With DFT (r2SCAN), we obtain for the MnP-type NiSi(010) / C (3.5 atoms/nm²) / MnP-type NiSi(010) stack (bottom layer named first, in-plane close-packed directions parallel) (remark: an idealized interface) a Q_Bader/A of the C of -5.9 e/nm².

With DFT (r2SCAN), we obtain for the bcc Mo(110) / 7.5 C atoms per nm² / CsCl-type NiAl(110) junction (bottom layer named first, 9:6 surface-cell coincidence, residual strain ≤ 2.5%, close-packed rows at 16° to those of the preceding crystal) (remark: an idealized interface) a Q_Bader/A of the C of -11.5 e/nm².

With DFT (r2SCAN), we obtain for the Al-terminated θ-CuAl2(110) / 3.3 C atoms per nm² / Al2-terminated θ-CuAl2(110) junction (listed from the bottom up, close-packed rows parallel) (remark: an idealized interface) a Q_Bader/A of the C of -9.9 e/nm².

Calculations on the Ir-Ir contact between fcc (111) faces with interfacial C at 12.1 at/nm² (aligned leads with parallel close-packed rows, layers given bottom to top) with DFT (r2SCAN) (remark: an idealized interface; a lower structure may exist) yield a Q_Bader/A of the C of -5.5 e/nm².